DFT results

monoclinic Al3GaSe6 in Cm by LDA (remark: doubtful) → electron band mass 0.26 m_0